Calculated properties

r²SCAN50 gives BaSrCl4 (P4/mmm) (remark: doubtful: it includes the strain energy of another functional's geometry) an enthalpy of mixing ΔH_mix from the Fm-3m end members SrCl2 and BaCl2 of 8.285 meV atom⁻¹.